First-principles data

With PBE, we obtain for a neutral In vacancy in Ag2InGaS4 in I-4 (32-atom cell) a mean outward displacement of first-shell atoms from the defect site of -0.069 Å and a maximum host-atom displacement of 0.227 Å.

Calculations on neutral antisite Se on the K sublattice in K2Se (potassium selenide) in I4/mmm ((001)-oriented, in-plane biaxial strain of +1.5%, supercell size 24 atoms) with PBEsol yield a mean outward displacement of first-shell atoms from the defect site of 0.089 Å and a maximum host-atom displacement of 0.441 Å.